HfNb2CN2 (P3m1), +1% biaxial strain in the (11-20) plane by r²SCAN => εzz (z normal to the (11-20) plane) -0.773 %
TiNbW2Co8 (P3m1), +2.25% biaxial strain in the (11-20) plane by PBEsol => εzz (z normal to the (11-20) plane) -1.593 %
Ti2Nb3N5 (R-3m), +0.5% biaxial strain in the (11-20) plane by PBE => εzz (z normal to the (11-20) plane) -0.384 %
T2-MgAl2C2 (P-3m1), -2.4% biaxial strain in the (11-20) plane by PBEsol => εzz (z normal to the (11-20) plane) 1.074 %